- cobalt disilicide (CoSi2) [Fm-3m], hydrogen displaced off-center from the silicon lattice site: LAK + defect scattering theory (remark: not checked against measurements) dρ_0/dc (c → 0) 20.8 μΩ cm per at.%
- clean Si0.5Ge0.5(001)-2×1, band of the Si-H stretch of SiH3 bonded to Si (one mode per cell) at the reacting site after the step SiH4(g) → SiH3* + H* (at the two atoms of one dimer (bare Si and bare Si)), simulation cell of 2.5 nm²: r2SCAN+rVV10 (remark: the product may have lower forms) mean internuclear distance r of the bonds taking part in the stretch 1.486 Å, Cartesian interatomic force constant along the bond 16.6 eV/Å²
- the Pd adatom on Si-terminated MnP-type PdSi(011), ideal cut, lowest-energy termination: RPBE + transition-state theory with r2SCAN vibrations (remark: the same calculation in r2SCAN missed its lab check on pure metals' adatoms; this ideal face wouldn't be stable in equilibrium) log₁₀(D_∥ / cm² s⁻¹) of the defect at 300 °C, parallel to [100] -8.1, base-10 logarithm of the surface mass-transport coefficient δD in cm³ s⁻¹ in the [100] direction at 100 °C, stoichiometric material -32.1, base-10 logarithm of the surface mass-transport coefficient δD in cm³ s⁻¹ in the [100] direction at 300 °C, stoichiometric material -24.0, base-10 logarithm of the surface mass-transport coefficient δD in cm³ s⁻¹ in the [100] direction at 400 °C, stoichiometric material -21.8
- near-interface As dangling bond backed by Al, Ga and In (one each) in an Al2O3 on As-terminated In0.5Ga0.5As(001) stack, 1.0 Å into the In0.5Ga0.5As from interface 2, the lower As-terminated (001) face of In0.5Ga0.5As against Al2O3, total charge 0, reaction: As-H → bare As + H in a nearby bond: r2SCAN (remark: one path at one site in one model; the bonds that change differ from those named; not checked against measurements) ΔE‡ (forward) 1.35 eV
- the (31-44) twin boundary in WC-type WC: RPBE (remark: not checked against measurements) work of separation 3.81 J m-2
- wurtzite-structure ZnO with 4.17% cation-site occupancy by germanium and 4.17% charge-compensating metal-site vacancies, zero stress, one Zn44Ge2O48 special quasirandom structure (SQS), single-domain: HSE06 (remark: not checked against measurements) piezoelectric coefficient e33 1.12 C/m2, piezoelectric coefficient e31 -0.57 C/m2, piezoelectric coefficient e15 -0.40 C/m2, effective piezoelectric stress coefficient e31,f of a clamped film -1.08 C/m2
- indium gallium zinc oxide (InGaZnO4) [P2/m], P-on-O substitution, cation-ordered structure, O site coordinated by 3 In + 1 Zn, average distance 2.12 Å, total magnetic moment 0 μB for q = +7 and 1 μB for q = +6, metastable configuration for q = +7: HISS (remark: it has rearranged away from the named sites; one charge is never the lowest (negative U); an unsure charge correction; one vibration describes it poorly; from an extrapolated curve; such barriers missed their lab check, and real ones can be far lower) E_b (Marcus), electron capture, q = +7 0.23 eV, Marcus-theory energy barrier to hole capture, initial charge +6 0.02 eV
- the reaction cyclo[CCHCHCHCHCH]* → CHCHCHCHCCH* on N/Ti-terminated TiN(100): r2SCAN+rVV10//rev-vdW-DF2 (remark: the same calculation in rev-vdW-DF2 missed its lab check) activation barrier relative to the adsorbed reactant 2.76 eV
- third intermediate in the aqueous cleavage of the Si-O bond of Si(OSiH3)(OH)2-OH (a cluster model of SiO2) by HF, 3 further explicit waters, etchant at 1 mol/L, associative path; at this point: adduct: ωB97M-V/SMD//B3LYP-D4 WBI(Si–O_leaving) 0.41, IAO atomic charge at the Si centre 1.92 e, charge of the departing O atom in the intrinsic atomic orbital basis -0.72 e, Si-F Wiberg bond order (new bond) 0.50
- amorphous In-Ga-Zn oxide (In:Ga:Zn = 1:3:2), Ga atom (neighbours O at 1.83, 1.86 and 1.86 Å; nearest metal Ga at 3.11 Å; 1.57 Å from the defect) with the most spin in its sphere at an O vacancy (charge +1; the missing O was bonded to 2 Ga and 1 Zn; nearest metals Ga at 1.6 Å, Zn at 1.9 Å, Ga at 2.5 Å, Ga at 3.0 Å and In at 3.5 Å): LAK on r2SCAN geometries (remark: a learned potential made the glass; it may ionize in a larger cell; this form is never the stable one in HSE06) spin-up minus spin-down s-electron count in the atomic PAW sphere 0.140 electrons, spin-up minus spin-down p occupancy of the atom's PAW sphere 0.111 electrons, n_d↑ − n_d↓ in the atom's PAW sphere -0.001 electrons
- gas-phase reaction Ga(iPr-amd) → Ga + iPr-amd, iPr-amd: N,N'-diisopropylacetamidinato: CCSD(T)//PBE0-D3(BJ) (remark: not checked against measurements) BDE at 298 K 358.6 kJ/mol
- first transition state in the aqueous cleavage of the Si-O bond of Si(CH3)2F-OSiH3 (a cluster model of a low-k organosilicate) by F⁻, 3 further explicit waters, etchant at 1 mol/L, associative path; at this point: Si-F forms: B3LYP-D4/C-PCM Si(central)–O(leaving) bond length 1.659 Å, imaginary frequency (absolute value) 81 1/cm, bond-forming Si–F distance 2.314 Å, angle of the bond being formed to the leaving-group bond 80 °
- SiO2 glass with six Si atoms per OH group (represented by Si36O75H6), one CH4 molecule, guest in the most stable position of one cell, its centre 3 Å from the nearest atom of the empty glass, nearest guest–host pair H–O at 2.53 Å: PBE0-D3(BJ) on r2SCAN+rVV10 geometries (remark: not checked against measurements; the glass is a bond-switching model) solution energy (relative to the free gas, negative if bound) -0.26 eV
- hafnium(IV) silicate (HfSiO4) [I41/amd], defect pair of a vacancy on the O sublattice and a vacancy on the O sublattice, charge -1, spin 1/2, about C1 symmetry, nucleus: O with 1 Si at 1.70 Å and 2 Hf at 2.08 to 2.22 Å, 4.08 Å from the atom with the most spin: PBEsol on HSE06 geometries (remark: this charge is never the stable one; the sign means little, as η is near 1) e²qQ/h for ¹⁷O -2.66 MHz
- Ru (0001), bare, methoxo(methyl)bis(methylcyclopentadienyl)hafnium adsorbed on a full inhibitor layer of ethanol (bound by EtOH → C2H5O* + ½ H2; 5.7 per nm²), supercell area of 1.57 nm²: transition-state theory on optB88-vdW//r2SCAN+rVV10 (remark: not checked against measurements; with estimated vibrations) log10 k_des (k_des in s⁻¹) for desorption of the intact molecule at 150 °C 10.1, log10 k_des (k_des in s⁻¹) for desorption of the intact molecule at 250 °C 11.8, log10 k_des (k_des in s⁻¹) for desorption of the intact molecule at 350 °C 12.9
- GeAsSe [Pnna], N-on-Se substitution: DD-RSH-CAM (remark: this method missed its lab check on levels) PL FWHM (300 K, electron capture, initial charge 0) 0.37 eV
- polar o-HfO2 (Pca2_1) with a cation sublattice that is 12.5% Ta and 3.12% vacant, the vacancies compensating the Ta, stress-free, one Hf27Ta4O64 SQS, monodomain, 1 = long axis, 3 = polarization direction with fluorite as the nonpolar reference: HSE06 (remark: not checked against measurements) stiffness coefficient C11 336 GPa, stiffness coefficient C22 388 GPa, stiffness coefficient C33 386 GPa, stiffness coefficient C23 120 GPa, stiffness coefficient C13 91 GPa, stiffness coefficient C12 121 GPa
- bare Ge(100), with buckled dimers (p(2×2)), etch step CH2F2(g) → CH2F (on 1 Ge) + F (on 1 Ge) (CH2F2 breaking its C-F bond), 1.28 nm² cell: transition-state theory on RPBE//r2SCAN+rVV10 (remark: not checked against measurements) log10 of the reaction rate per free site in s⁻¹ from the gas phase at 1 Torr and 25 °C -15.0, log10 of the reaction rate per free site in s⁻¹ from the gas phase at 1 Torr and 250 °C -7.6, log10 of the reaction rate per free site in s⁻¹ from the gas phase at 1 Torr and 600 °C -3.5
- amorphous In-Ga-Zn-O (In:Ga:Zn = 1:1:2), O atom (bonded to 1 Ga and 2 Zn at 1.80 to 1.89 Å), defect-free quenched configuration #3: r2SCAN with semicore states (remark: such values missed their lab check; a learned potential made the glass) C_Q(¹⁷O) 4.84 MHz
- sinoite (disilicon dinitride oxide), Ni interstitial: DD-RSH-CAM (remark: a lower state may be missing; less sure for a partly filled d or f shell; a charge may not be stable; the carriers may be the host's own; the host's gap may be too wide; this method missed its lab check) E(-2/-3) - E_VBM 7.98 eV, E_CBM - E(-2/-3) 0.13 eV
- Co (0001), bare, reaction HfCl4 → HfCl3* + Cl* at a full inhibitor layer of (dimethylamino)trimethylsilane (bound by SiMe3(NMe2) → SiC5H14N* + ½ H2; 2.0 per nm²), less one molecule per cell,, A = 1.47 nm², P = 10 Pa: transition-state theory on r2SCAN+rVV10 (remark: not checked against measurements; from a constrained structure, not a true saddle; with estimated vibrations) Arrhenius activation energy for reaction from the adsorbed state (250 °C) 0.17 eV, log10(ν / s⁻¹) of the reaction out of the adsorbed state at 250 °C 13.1, common logarithm of the forward reaction rate coefficient (per second, from the adsorbed state) at 250 °C 11.5, log10 of the reverse rate constant in s⁻¹ at 250 °C 12.0, lg(r_f / s⁻¹) per site, reverse reaction excluded, T = 250 °C 4.1
- the gas-phase dissociation SnF(NH2)3 → SnF(NH2)2 + NH2: ωB97M-V//ωB97X-D3(BJ) (remark: not checked against measurements) BDE(0 K) 3.12 eV
- vacant O site near the boundary between non-crystalline HfO2 and non-crystalline InGaZn4O7, 6.7 Å into the amorphous InGaZn4O7 from interface 1, total charge +2, reaction: H in the O vacancy + H on a nearby anion → the vacancy + H2: HISS (remark: one path at one site in one model; the reactants have a lower arrangement; not checked against measurements) ΔE‡ (forward) 0.63 eV, ΔE_rxn 0.13 eV
- wurtzite ZnO [P63mc], C on O's site: DD-RSH-CAM shortest C–Zn bond length, q = 0 2.02 Å, displacement of C from the lattice site in charge state 0 0.05 Å, shortest C–Zn bond length, q = -1 1.97 Å, displacement of C from the lattice site in charge state -1 0.04 Å
- amorphous In-Zn oxide (In:Zn = 1:5), O atom (bonded to 3 In; 2.70 Å from the defect) at interstitial H (charge +1; as a hydroxyl; nearest metals Zn at 2.4 Å, In at 2.8 Å, Zn at 2.8 Å, Zn at 2.8 Å and In at 2.9 Å): HSE06 on r2SCAN geometries (remark: such values missed their lab check; a learned potential made the glass; includes a lasting rearrangement of the glass; the sign means little, as η is near 1) C_Q(¹⁷O) 4.13 MHz
- adsorbed SiF3N(CH3)2 on Si-terminated tetragonal WSi2(112): optB88-vdW//rev-vdW-DF2 (remark: the same calculation in rev-vdW-DF2 missed its lab check) energy of adsorption (negative = exothermic) -0.90 eV, E_f vs. CH4(g), NH3(g), SiH4(g), HF(g) and H2(g) -3.68 eV
- free-standing (001) slab of polar orthorhombic (Pca21) ZrO2 with 6 cation layers, polar c axis, 27 Å² surface cell with 4 H2O adsorbed per face and 1 H⁺ moved from the P+ face to the P− face: PBEsol on r2SCAN+rVV10 geometries (remark: not checked against measurements; rough, as the bare film leaves this phase) reaction energy per cell of the bare film taking up H2O (negative when exothermic) -8.903 eV
- ZB Al0.83Sc0.17N containing 2.08% lutetium (cation basis), fully relaxed Al39Sc8LuN48 supercell, one special quasi-random structure: PBEsol (remark: not checked against measurements) total energy relative to the wurtzite structure 71.4 meV per formula unit
- an isolated pair of neutral Nb and Pt atoms, lowest electronic state found: scalar-relativistic r2SCAN gap from the lowest to the next electron configuration found with the atoms 1.5 Å apart 0.75 eV, gap from the lowest to the next electron configuration found with the atoms 1.6 Å apart 0.99 eV, gap from the lowest to the next electron configuration found with the atoms 1.8 Å apart 0.93 eV, gap from the lowest to the next electron configuration found with the atoms 2 Å apart 0.64 eV
- amorphous-phase Ga2O3, O atom (neighbours Ga at 1.81 Å (which has 4 O), Ga at 1.92 Å (4 O), Ga at 1.94 Å (5 O); H at 2.26 Å; 2.26 Å from the defect) at an O vacancy holding one H (charge -1; as H on metal; the missing O was bonded to 3 Ga; nearest metals Ga at 1.3 Å, Ga at 1.8 Å, Ga at 2.5 Å, Ga at 3.0 Å and Ga at 3.1 Å): HSE06 on r2SCAN geometries (remark: such values missed their lab check; a learned potential made the glass; metals trap two of the electrons, and in HSE06 such forms are almost never as stable as charge +1; the sign means little, as η is near 1) C_Q(¹⁷O) -5.14 MHz, quadrupole asymmetry parameter η 1
- Na–W pair (neutral atoms, isolated), head-on impact, CM-frame energies, lowest electronic state obtained: scalar-relativistic MP2 (remark: not checked against measurements) distance of closest approach r_0 at E = 300 eV 0.739 Å, distance of closest approach r_0 at E = 1000 eV 0.526 Å, distance of closest approach r_0 at E = 3000 eV 0.3619 Å
- monoclinic P21/c ZrO2 with 6.25% cation-site Sc doping and 1.56% of O sites vacant for charge compensation, coherent with the (001) plane of the polar phase at +3% biaxial strain, in its own most stable orientation, one SQS supercell (Zr30Sc2O63): LDA (remark: not checked against measurements) energy relative to the polar orthorhombic Pca2_1 film -105.6 meV per formula unit